r2SCAN+D3(BJ)+SOC run on tetragonal Ta₅Rh₄Pt in P4/mmm, tetragonal, (110)-oriented surface, film 4.0 angstroms in thickness finished: E_vac − E_F = 4.2 eV
r2SCAN run on hexagonal MnAl₅ in P6̄2m, hexagonal, neutral V_Al (next to 10 Al and 2 Mn), 36-site supercell (remark: doubtful: the moment doesn't fit the electron count, so bands are partly filled on this k-mesh) finished: total magnetization of the cell = 1.918 μB, largest local magnetic moment (spin contribution) = 2.628 μB
r2SCAN+rVV10 run on orthorhombic FeNi₅B₆ in Amm2, orthorhombic, neutral V_B (site 2 of 4), 36-site supercell finished: mean density of states in a window of roughly ±0.4 eV centred on E_F = 0.331 states/eV per atom, spin polarization near E_F = -7.93 %, total magnetization of the cell = 5.092 μB, largest local magnetic moment (spin contribution) = 1.678 μB
PBEsol run on tetragonal TiAl₂ in I4/mmm, tetragonal, neutral V_Ti, 27-site supercell finished: mean density of states in a window of roughly ±0.4 eV centred on E_F = 0.674 states/eV per atom
optB88-vdW run on monoclinic ordered RhGe₀.₇₅Si₀.₂₅ in Pm, monoclinic, Pb_Ge (site 3 of 3), on 1 of 12 sublattice sites finished: mean density of states in a window of roughly ±0.4 eV centred on E_F = 0.444 states/eV per atom
WC run on orthorhombic ordered Cs₀.₇₅Na₀.₂₅Te in Immm, orthorhombic (remark: doubtful: it includes the strain energy of another functional's geometry) finished: E_form = -0.9 eV atom⁻¹
r2SCAN run on triclinic In₃Ga₃N₃PAs₂ in P1, triclinic finished: mean density of states in a window of roughly ±0.4 eV centred on E_F = 0.141 states/eV per atom, mixing energy relative to In₆N₃PAs₂ and Ga₆N₃PAs₂ in the P31m structure = 62.64 meV/atom
r2SCAN run on monoclinic TiAu₉ in C2/m, monoclinic, neutral V_Au (site 1 of 5), 30-site supercell finished: mean outward NN displacement Δr around the defect = -0.048 Å, maximum displacement of a host atom from its unrelaxed position = 0.072 Å